DFT results

low-density amorphous InGaZnO4 (5.53 g/cm³), In atom (bonded to 5 O at 2.05 to 2.59 Å), defect-free, quenched sample 8 | r2SCAN with semicore states (remark: such values missed their lab check, which had only other elements; a learned potential made the glass; the sign means little, as η is near 1) | C_Q(¹¹⁵In) 297 MHz
non-crystalline HfO2 with 6.7 surface OH groups per square nanometer, tetrakis(dimethylamido)hafnium adsorbed on a full inhibitor layer of aniline (bound by aniline + OH* → C6H6N* + H2O; 4.2 per nm²), 1.19 nm² cell | optB88-vdW//r2SCAN+rVV10 (remark: not checked against measurements; one patch of a glass that a learned potential made) | molecular adsorption energy (negative if bound) -0.97 eV
amorphous SiO2 with 4.1 OH per nm², tetrakis(dimethylamido)hafnium adsorbed on a full inhibitor layer of methanesulfonic acid (bound by MeSO3H + OH* → CH3SO3* + H2O; 3.4 per nm²), less one molecule per cell,, 1.45 nm² cell | optB88-vdW//r2SCAN+rVV10 (remark: not checked against measurements; one patch of a glass that a learned potential made; the slab has a lower form) | molecular adsorption energy (negative if bound) -1.02 eV
reaction dmbd* → CH3C(CH)C(CH2)CH3* + H* on Ru(10-15), dmbd: 2,3-dimethylbutadiene | r2SCAN+rVV10//rev-vdW-DF2 (remark: the same calculation in rev-vdW-DF2 missed its lab check) | activation energy from the adsorbed reactant 0.91 eV | apparent activation energy relative to the gas-phase reactant -2.68 eV
Σ41 (443)[1-10] symmetric tilt grain boundary in bcc Mo | r2SCAN + Landauer transport (remark: this method missed its lab check; may not be converged) | area-specific resistance 0.903 fΩ m² | average electron reflection coefficient 52.1 % | area-normalized Landauer conductance 0.5776 ×10¹⁵ S/m²
initially clean Si(100)-p(2×2) with buckled dimers after adsorption of 5.1 Br atoms per nm², reaction HBr(g) → Br(surface) + 1/2 H2(g), 1.18 nm² cell | r2SCAN+rVV10 (remark: this method missed its lab check on metals) | mean ΔE_rxn from zero up to this coverage -1.94 eV